Computed values

* InGaZnO4 with an amorphous structure, O atom (bonded to 4 Zn; 3.02 Å from the defect) at an O vacancy (charge 0; the missing O was bonded to 3 In and 1 Zn; nearest metals In at 1.5 Å, In at 2.0 Å, In at 2.4 Å, Zn at 2.5 Å and Zn at 3.1 Å): r2SCAN (remark: not checked against measurements; a learned potential made the glass; with the core hole its sign may differ) O 1s BE shift (initial state only) vs. mean O BE of the defect-free film 0.27 eV, initial-state contribution to the O 1s binding energy shift, referenced to the same atom with no defect present 0.27 eV
* TaSi2 (space group P6_222), chlorine dopant on a silicon site: RPBE + defect scattering theory (remark: not checked against measurements) Δρ_0,avg/c in the dilute limit 50.4 μΩ cm per at.%
* Ga2O3 with an amorphous structure, Ga atom (bonded to 5 O; to 6 O without the defect; 2.15 Å from the defect) at an O vacancy (charge +2; the missing O was bonded to 4 Ga; nearest metals Ga at 2.1 Å, Ga at 2.2 Å, Ga at 2.3 Å, Ga at 2.4 Å and Ga at 3.3 Å): LAK on r2SCAN geometries (remark: such values missed their lab check; a learned potential made the glass) ⁷¹Ga quadrupole coupling constant (C_Q) -17.3 MHz
* elementary step MoO2Br2* + * → MoOBr2* + O* on Mo3Si(110) with Si termination: optB88-vdW//rev-vdW-DF2 (remark: this method puts whole depositions too far uphill) energy of reaction with all species adsorbed separately 0.08 eV